Calculated properties

| crystal | case | method | remark | result |
|---|---|---|---|---|
| Si→Te substitution at the CoSi₂(001)/Si(001) interface (7-fold coordination model) | 1.69×10¹⁴ cm⁻² | HSE06 | the contact is strongly strained; a lone dopant may differ; an idealized interface; the same calculation in r2SCAN failed its lab check | energy relative to the main interface site (in place of Si, in the interior of Si) 1.41 eV; energy relative to the main interface site (in place of Si, in the third atomic layer of Si) 0.57 eV; energy relative to the main interface site (in place of Si, in the second atomic layer of CoSi2) 0.00 eV; energy relative to the main interface site (in place of Si, in the interior of CoSi2) 1.12 eV |
| interstitial chlorine at the interface between C49-TiSi₂(010) and Si(001) | 1.69×10¹⁴ cm⁻² | r2SCAN | another sort of site lies lower; the contact is strongly strained; a lone dopant may differ; an idealized interface; this method failed its lab check | energy relative to the main interface site (as an interstitial, in the interior of Si) 3.38 eV; energy relative to the main interface site (as an interstitial, in the interface) 0.00 eV; energy relative to the main interface site (in place of Si, in the first atomic layer of C49-TiSi2) -0.79 eV; energy relative to the main interface site (as an interstitial, in the interior of C49-TiSi2) 6.84 eV; energy relative to the main interface site (in place of Si, in the interior of C49-TiSi2) 2.94 eV |
| Bi_Si at the Ti₅Si₃(0001)/Si(111) interface | 1.95×10¹⁴ cm⁻² | r2SCAN | a nearly equal site gives another shift; the contact is strongly strained; an idealized interface; this method failed its lab check | energy relative to the main interface site (in place of Si, in the interior of Si) 1.24 eV; energy relative to the main interface site (in place of Si, in the sixth atomic layer of Si) 1.05 eV; energy relative to the main interface site (in place of Si, in the third atomic layer of Si) 0.43 eV; energy relative to the main interface site (in place of Si, in the second atomic layer of Si) 0.00 eV; energy relative to the main interface site (in place of Si, in the first atomic layer of Si) 0.02 eV; energy relative to the main interface site (in place of Ti, in the interior of Ti5Si3) 1.17 eV |
| Ga_Si at the NiSi(010)/Si(001) interface | 1.69×10¹⁴ cm⁻² | r2SCAN | an idealized interface; this method failed its lab check | energy relative to the main interface site (in place of Si, in the interior of NiSi) 0.22 eV |